When cubic perovskite BaRuO3 (space group Pm-3m) is calculated with PW91, the density of states within about 0.2 eV of the Fermi energy is 0.469 states/eV per atom, the spin polarization near EF is -4.42 % and the maximum site-projected spin moment is 1.246 μB.